DFT results

Task: estimate the r2SCAN+rVV10 result for an unsupported (110) nanosheet comprising 6 cationic layers of t-HfO2 (P42/nmc) (indexed on a 3.6 × 3.6 × 5.2 Å cell, at +1.5% biaxial strain, bare, held to its symmetry) (remark: not checked against measurements; keeps its phase only while its symmetry is held; the k-mesh can miss a band edge).
Answer: bulk-referenced electron affinity (average of the two surfaces) 3.00 eV

Task: estimate the HSE06 on r2SCAN+rVV10 geometries result for a free-standing (100) film of 6 cation layers cut from polar orthorhombic (Pca21) ZrO2 (polar axis c, at -3% biaxial strain, bare) (remark: not checked against measurements; the k-mesh can miss a band edge).
Answer: bulk-referenced electron affinity (average of the two surfaces) 3.28 eV

Task: estimate the one-shot HSE06 on r2SCAN+rVV10 orbitals and geometries result for the 4-cation-layer rutile (P42/mnm) GeO2(110) slab in vacuum (at -2% biaxial strain, bare) (remark: not checked against measurements; the k-mesh can miss a band edge).
Answer: bulk-referenced electron affinity (average of the two surfaces) 5.43 eV

Task: estimate the one-shot HSE06 on r2SCAN+rVV10 orbitals and geometries result for a free-standing (011) film of 6 cation layers cut from polar orthorhombic (Pca21) Hf0.5Zr0.5O2 (polar axis c, Hf and Zr in alternate planes, with 3 H2O taken up on each face and 1 × (H⁺ taken off on the positive face and H⁺ added on the negative face) per 37 Å² cell) (remark: not checked against measurements; some molecules are loosely bound and turn easily; sensitive to the arrangement of H; the k-mesh can miss a band edge).
Answer: electron affinity (EA) based on the bulk conduction band edge, on the face with positive polarisation charge 1.40 eV and depth of the bulk conduction band minimum below the vacuum level of the negative polar face 1.69 eV

Q: What does one-shot HSE06 on r2SCAN+rVV10 orbitals and geometries give for a free-standing (11-20) film of 10 cation layers cut from wurtzite (P63mc) ZnO (with 1 × (O replaced by 2 F) on each face per 29 Å² cell) (remark: not checked against measurements; the k-mesh can miss a band edge)?
A: The bulk-referenced electron affinity (average of the two surfaces) is 5.03 eV.

Q: What does one-shot HSE06 on r2SCAN+rVV10 orbitals and geometries give for an unsupported (110) thin film of fluorite-structured CeO2 (Fm-3m) with 9 cation layers (bare) (remark: not checked against measurements; one-shot gaps come out too wide in this compound; the k-mesh can miss a band edge)?
A: The electron affinity E_vac − EC (avg. of both sides) is 1.60 eV and the theoretical band gap (counting any surface states) is 4.06 eV.

Q: What does r2SCAN+rVV10 give for a free-standing (0001) film of 4 cation layers cut from hexagonal (P-3m1) La2O3 (indexed on a 3.9 × 3.9 × 6.1 Å cell, bare) (remark: not checked against measurements; the k-mesh can miss a band edge)?
A: The bulk-referenced electron affinity (average of the two surfaces) is 1.42 eV.

Task: estimate the r2SCAN+rVV10 result for a free-standing slab model of the anatase (I41/amd) TiO2 (101) surface containing 6 cation layers (2×1 cell, bare) (remark: not checked against measurements; the k-mesh can miss a band edge).
Answer: bulk-referenced electron affinity (average of the two surfaces) 5.20 eV